According to LC-ωPBE-D3(BJ)/SMD//B3LYP-D4, the aqueous cleavage of the Si-C bond of Si(OH)2F-CH3 (a cluster model of a low-k organosilicate) by acid hydrolysis with H3O⁺ (3 further explicit waters, etchant at 1 mol/L, associative path) (remark: this method missed its lab check; probably too high, as the hydronium must stay beside the bond) has a Gibbs energy of the reactant complex relative to the separated reactants (25 °C) of 34.9 kJ/mol, a Gibbs energy of the first transition state relative to the separated reactants (Si-O forms, 25 °C) of 70.2 kJ/mol, a Gibbs energy of the intermediate relative to the separated reactants (adduct, 25 °C) of 68.7 kJ/mol, a Gibbs energy of the second transition state relative to the separated reactants (Si-C breaks and 2 H transfers, 25 °C) of 192.7 kJ/mol and a Gibbs energy of the product complex relative to the separated reactants (25 °C) of -40.3 kJ/mol.